reaction Ir(hfac)(CO)* → Ir(hfac)* + CO* on Ir(100), hfac: hexafluoroacetylacetonate; optB88-vdW//rev-vdW-DF2 (remark: the same calculation in rev-vdW-DF2 missed its lab check; a bond is so stretched that an adsorbate may be little more than its pieces; the barrier may be far too high, as the path may not begin at the reactant's lowest pose); forward barrier E_a,fwd, referenced to the adsorbed reactant: 0.38 eV
reaction Ru(C6H6)(chd)* → Ru(cyclo[CH2CHCHCHCHCH])(C6H6)* + H* on Al-terminated RuAl(100) precovered with 22.3 Ru per nm², 1.61 nm² cell, chd: 1,3-cyclohexadiene; RPBE//rev-vdW-DF2 (remark: the surface itself rearranges; an adsorbate's ring lies on the surface, and has nearly left its metal; it may split as it lands; the barrier may be far too high, as the path may not begin at the reactant's lowest pose; the saddle has no imaginary mode on a rigid slab; the program warned about an electronic state; the search may have missed a lower arrangement of the layer; DFT didn't follow the whole path); forward barrier E_a,fwd, referenced to the adsorbed reactant: 1.39 eV
formation of C5H5* and SiCl* from cyclo[CH(SiCl)CHCHCHCH]* on silicon-terminated HfSi(210) (axis convention b < c < a); r2SCAN+rVV10//rev-vdW-DF2 (remark: the same calculation in rev-vdW-DF2 missed its lab check; the saddle has no imaginary mode on a rigid slab); forward barrier E_a,fwd, referenced to the adsorbed reactant: 0.68 eV
NH3* dissociation to NH2* + H* on CH3/Ru(0001) with 6.9 CH3 species/nm², 1.02 nm² surface supercell; RPBE//rev-vdW-DF2; forward barrier E_a,fwd, referenced to the adsorbed reactant: 1.24 eV; reverse activation barrier from the separately adsorbed products: 0.86 eV; TS energy vs. gas-phase reactant: 1.10 eV; transition-state energy relative to that on the clean surface, both referenced to the gas phase: 0.38 eV
the reaction Rh(CH2CHCH2)(CO)2* → Rh(CO)2* + CH2CHCH2* on Al/Rh-terminated RhAl(110) precovered with 15.8 Rh per nm², 1.01 nm² cell; r2SCAN+rVV10//rev-vdW-DF2 (remark: the same calculation in rev-vdW-DF2 missed its lab check on clean surfaces' barriers; it may split as it lands; the saddle is mainly another motion than the bond's breaking); forward barrier E_a,fwd, referenced to the adsorbed reactant: 1.37 eV
reaction Ni(tmeda)Cl2* → Ni(tmeda)Cl* + Cl* on Ni/Si-terminated NiSi(111) precovered with 2.6 H per nm², 1.54 nm² cell, tmeda: tetramethylethylenediamine; RPBE//rev-vdW-DF2 (remark: an adsorbed state may be short-lived; may be bound too weakly, as this method favours another spin); forward barrier E_a,fwd, referenced to the adsorbed reactant: 0.17 eV
reaction AlH3(N(CH3)3)* → AlH2(N(CH3)3)* + H* on Al/Ni-terminated NiAl(110) precovered with 3.0 (EtCp) per nm², 1.64 nm² surface supercell; RPBE//rev-vdW-DF2; forward barrier E_a,fwd, referenced to the adsorbed reactant: 0.01 eV
reaction MoO2(acac)2* → MoO2(acac)* + acac* on Mo(110) precovered with 24.0 B per nm², 1.75 nm² cell, acac: acetylacetonate; r2SCAN+rVV10//rev-vdW-DF2 (remark: the same calculation in rev-vdW-DF2 missed its lab check on clean surfaces' barriers; a ligand has nearly left the adsorbed molecule; the search may have missed a lower arrangement of the layer; the saddle is mainly another motion than the bond's breaking); forward barrier E_a,fwd, referenced to the adsorbed reactant: 1.21 eV
splitting of surface-bound SiCl4 into adsorbed SiCl3 and one chlorine adatom on the silicon-terminated (110) face of Mo3Si precovered with 5.9 iodine atoms per square nanometer, 1.35 nm² surface supercell; optB88-vdW//rev-vdW-DF2 (remark: the same calculation in rev-vdW-DF2 missed its lab check on clean surfaces' barriers; the layer rearranges into a higher form than its reference, and a lower one may exist; DFT didn't follow the whole path); forward barrier E_a,fwd, referenced to the adsorbed reactant: 2.70 eV; TS energy vs. gas-phase reactant: 2.27 eV
adsorbed CH3CH → adsorbed CH3C + adsorbed H on θ-CuAl2(101) with Al/Cu termination; optB88-vdW//rev-vdW-DF2 (remark: the same calculation in rev-vdW-DF2 missed its lab check); forward barrier E_a,fwd, referenced to the adsorbed reactant: 1.19 eV
reaction Rh(cod)(Cp)* → Rh(cyclo[CCHCHCHCH])(cod)* + H* on Rh(211) precovered with 7.3 CO per nm², 1.78 nm² cell, cod: 1,5-cyclooctadiene; rev-vdW-DF2 (remark: this method missed its lab check on clean surfaces' barriers; an adsorbate's ring lies on the surface, and has nearly left its metal); forward barrier E_a,fwd, referenced to the adsorbed reactant: 1.05 eV
SiCl4* → SiCl3* + Cl* on Co/Si-terminated CoSi(100) with 6.8 Cl per nm² already adsorbed, 1.17 nm² surface supercell; r2SCAN+rVV10//rev-vdW-DF2 (remark: the same calculation in rev-vdW-DF2 missed its lab check on clean surfaces' barriers; the surface itself rearranges; the layer rearranges into a higher form than its reference, and a lower one may exist; DFT didn't follow the whole path; the slab's lower magnetic state isn't used); forward barrier E_a,fwd, referenced to the adsorbed reactant: 1.87 eV; TS energy vs. gas-phase reactant: 1.46 eV